{"compound": "HfF4(100)", "system": "reaction Hf(OH)2* + F* + H2O(g) → Hf(OH)3* + HF(g) at a top Hf atom (originally bonded to 6 F), 1.52 nm² cell", "method": "HSE06-D3(BJ)//r²SCAN+rVV10", "remark": "not checked against measurements", "ΔE of ligand uptake [eV]": 0.31}